Relaxed structures from a DFT study of N on P's site next to interstitial H in GaP (F-43m)

They can include metastable forms, forms that only their symmetry keeps from distorting, and reference structures, such as a clean host or a free molecule. Many lattices were held, and may come from another functional. Learned potentials proposed many of the starting structures, and made any amorphous part.

A supercell with the defect (32 Ga, 1 H, 1 N and 31 P atoms, charge -1), relaxed in r2SCAN:
65
Lattice="0 0 10.9039 0 10.9039 0 -10.9039 0 0" pbc="T T T"
Ga -10.869 0.017 -0.001
Ga -2.743 8.189 0.004
Ga -8.076 2.904 0.189
Ga -5.471 5.136 0.316
P -4.126 1.361 1.342
H -4.537 4.106 1.346
P -9.517 1.406 1.372
N -6.979 4.073 1.379
P -1.401 4.092 1.36
P -9.513 6.769 1.359
P -4.107 6.84 1.376
P -6.835 9.54 1.364
P -1.342 9.547 1.363
Ga -5.51 3.027 2.424
Ga -8.075 5.263 2.548
Ga -8.167 0.034 2.738
Ga -2.754 0.009 2.714
Ga -0.026 2.731 2.721
Ga -2.752 5.48 2.742
Ga -10.873 8.164 2.727
Ga -5.459 8.188 2.728
P -6.778 1.461 3.99
P -9.516 4.08 4.046
P -6.826 6.748 4.02
P -1.381 1.363 4.089
P -4.126 4.109 4.091
P -1.346 6.823 4.098
P -9.526 9.546 4.089
P -4.103 9.55 4.094
Ga -5.481 0.044 5.408
Ga -0.001 0.004 5.449
Ga -8.166 2.713 5.417
Ga -2.754 2.737 5.443
Ga -10.869 5.453 5.435
Ga -8.167 8.15 5.426
Ga -2.732 8.186 5.449
Ga -5.466 5.458 5.458
P -9.525 1.363 6.81
P -4.103 1.357 6.806
P -6.835 4.088 6.815
P -1.342 4.089 6.808
P -9.519 6.807 6.827
P -4.1 6.823 6.814
P -6.806 9.534 6.822
P -1.361 9.541 6.815
Ga -8.167 0.026 8.206
Ga -2.732 0.003 8.17
Ga -10.873 2.726 8.192
Ga -5.458 2.724 8.168
Ga -2.742 5.448 8.166
Ga -8.156 5.463 8.222
Ga -5.471 8.125 8.231
Ga -10.897 8.179 8.177
P -1.346 1.354 9.533
P -4.107 4.076 9.516
P -1.378 6.821 9.535
P -9.519 9.529 9.549
P -4.1 9.542 9.533
P -6.826 1.432 9.608
P -9.514 4.093 9.588
P -6.752 6.697 9.659
Ga -2.751 2.709 10.875
Ga -0.023 5.454 10.903
Ga -8.156 8.133 10.893
Ga -5.466 10.897 10.897

A supercell with the defect (32 Ga, 1 H, 1 N and 31 P atoms, charge -1), relaxed in HSE06:
65
Lattice="0 0 10.9039 0 10.9039 0 -10.9039 0 0" pbc="T T T"
Ga -0.021 5.453 -0.001
Ga -2.743 8.188 0.005
Ga -8.068 2.908 0.191
Ga -5.473 5.132 0.32
P -4.13 1.363 1.345
H -4.506 4.105 1.347
P -9.514 1.409 1.37
N -6.971 4.075 1.377
P -1.401 4.092 1.36
P -9.512 6.767 1.361
P -4.111 6.838 1.375
P -6.836 9.541 1.363
P -1.343 9.548 1.363
Ga -5.515 3.03 2.422
Ga -8.068 5.261 2.544
Ga -8.167 0.034 2.738
Ga -2.754 0.009 2.715
Ga -0.024 2.731 2.721
Ga -2.757 5.475 2.739
Ga -10.875 8.162 2.727
Ga -5.459 8.188 2.728
P -6.778 1.463 3.989
P -9.514 4.082 4.043
P -6.827 6.748 4.02
P -1.381 1.363 4.089
P -4.13 4.107 4.089
P -1.35 6.821 4.095
P -9.527 9.546 4.088
P -4.103 9.55 4.094
Ga -5.481 0.044 5.408
Ga 0 0.003 5.449
Ga -8.167 2.714 5.417
Ga -2.754 2.737 5.443
Ga -10.87 5.453 5.433
Ga -8.167 8.151 5.427
Ga -2.732 8.185 5.449
Ga -5.465 5.458 5.459
P -9.527 1.364 6.81
P -4.103 1.358 6.806
P -6.836 4.089 6.815
P -1.343 4.089 6.808
P -9.521 6.807 6.826
P -4.101 6.823 6.815
P -6.806 9.534 6.822
P -1.362 9.541 6.815
Ga -8.167 0.025 8.205
Ga -2.732 0.003 8.171
Ga -10.875 2.725 8.194
Ga -5.459 2.724 8.168
Ga -2.743 5.447 8.168
Ga -8.158 5.463 8.224
Ga -5.472 8.123 8.233
Ga -10.898 8.178 8.177
P -1.35 1.357 9.534
P -4.111 4.077 9.517
P -1.378 6.82 9.536
P -9.521 9.529 9.549
P -4.101 9.541 9.532
P -6.827 1.432 9.607
P -9.512 4.091 9.589
P -6.752 6.696 9.66
Ga -10.87 0.018 10.903
Ga -2.756 2.713 10.88
Ga -8.158 8.132 10.893
Ga -5.465 10.897 10.898

A supercell with the defect (32 Ga, 1 H, 1 N and 31 P atoms, charge -1), relaxed in PBEsol:
65
Lattice="0 0 10.9039 0 10.9039 0 -10.9039 0 0" pbc="T T T"
Ga -2.741 8.192 0.004
Ga -8.071 2.905 0.192
Ga -5.468 5.13 0.322
P -4.133 1.366 1.343
H -4.493 4.108 1.345
P -9.515 1.409 1.371
N -6.966 4.069 1.383
P -1.403 4.093 1.359
P -9.512 6.767 1.361
P -4.109 6.841 1.373
P -6.838 9.54 1.363
P -1.342 9.55 1.361
Ga -5.523 3.016 2.436
Ga -8.071 5.26 2.546
Ga -8.17 0.033 2.738
Ga -2.754 0.011 2.713
Ga -0.026 2.732 2.72
Ga -2.757 5.478 2.737
Ga -10.876 8.163 2.727
Ga -5.458 8.19 2.727
P -6.78 1.461 3.991
P -9.515 4.081 4.044
P -6.827 6.748 4.018
P -1.381 1.364 4.088
P -4.133 4.109 4.086
P -1.35 6.821 4.095
P -9.527 9.546 4.089
P -4.103 9.552 4.093
Ga -5.48 0.042 5.41
Ga -0.002 0.004 5.448
Ga -8.17 2.714 5.42
Ga -2.755 2.739 5.441
Ga -10.869 5.454 5.434
Ga -8.167 8.15 5.426
Ga -2.732 8.187 5.447
Ga -5.467 5.459 5.46
P -9.527 1.362 6.81
P -4.103 1.359 6.805
P -6.838 4.089 6.816
P -1.342 4.09 6.806
P -9.519 6.807 6.827
P -4.1 6.824 6.813
P -6.805 9.532 6.823
P -1.362 9.541 6.815
Ga -8.167 0.025 8.205
Ga -2.732 0.004 8.17
Ga -10.876 2.724 8.192
Ga -5.458 2.725 8.166
Ga -2.741 5.448 8.164
Ga -8.157 5.464 8.225
Ga -5.47 8.123 8.233
Ga -10.898 8.18 8.176
P -1.35 1.357 9.535
P -4.109 4.079 9.515
P -1.378 6.821 9.535
P -9.519 9.529 9.549
P -4.101 9.542 9.532
P -6.827 1.433 9.608
P -9.513 4.091 9.589
P -6.745 6.69 9.666
Ga -10.868 0.019 10.902
Ga -2.757 2.715 10.878
Ga -0.022 5.454 10.902
Ga -8.157 8.131 10.892
Ga -5.467 10.896 10.897

A supercell with the defect (32 Ga, 1 H, 1 N and 31 P atoms, charge -1), relaxed in RPBE:
65
Lattice="0 0 10.9039 0 10.9039 0 -10.9039 0 0" pbc="T T T"
Ga -2.74 8.193 0.003
Ga -8.076 2.901 0.184
Ga -5.463 5.135 0.317
P -4.13 1.36 1.346
H -4.493 4.105 1.346
P -9.517 1.407 1.368
N -6.968 4.071 1.381
P -1.403 4.093 1.359
P -9.515 6.769 1.362
P -4.109 6.845 1.371
P -6.839 9.54 1.363
P -1.341 9.549 1.362
Ga -5.516 3.01 2.442
Ga -8.077 5.267 2.551
Ga -8.169 0.034 2.737
Ga -2.753 0.009 2.713
Ga -0.026 2.733 2.719
Ga -2.758 5.478 2.738
Ga -10.876 8.165 2.727
Ga -5.46 8.19 2.728
P -6.776 1.462 3.99
P -9.517 4.083 4.045
P -6.829 6.749 4.02
P -1.381 1.363 4.089
P -4.13 4.106 4.092
P -1.35 6.821 4.096
P -9.526 9.547 4.09
P -4.103 9.551 4.094
Ga -5.482 0.043 5.409
Ga -0.002 0.004 5.448
Ga -8.17 2.715 5.418
Ga -2.752 2.739 5.443
Ga -10.869 5.455 5.435
Ga -8.165 8.152 5.427
Ga -2.732 8.187 5.448
Ga -5.468 5.46 5.461
P -9.526 1.362 6.809
P -4.103 1.358 6.804
P -6.839 4.089 6.816
P -1.341 4.09 6.807
P -9.518 6.808 6.828
P -4.101 6.825 6.814
P -6.803 9.532 6.824
P -1.362 9.541 6.815
Ga -8.165 0.025 8.204
Ga -2.732 0.004 8.169
Ga -10.876 2.725 8.191
Ga -5.46 2.724 8.166
Ga -2.74 5.449 8.163
Ga -8.157 5.465 8.227
Ga -5.474 8.12 8.235
Ga -10.898 8.18 8.176
P -1.35 1.356 9.535
P -4.109 4.081 9.511
P -1.378 6.821 9.535
P -9.518 9.527 9.548
P -4.101 9.542 9.531
P -6.829 1.432 9.607
P -9.515 4.09 9.587
P -6.742 6.687 9.669
Ga -10.869 0.017 10.901
Ga -2.758 2.714 10.878
Ga -0.023 5.453 10.902
Ga -8.157 8.129 10.891
Ga -5.468 10.895 10.896
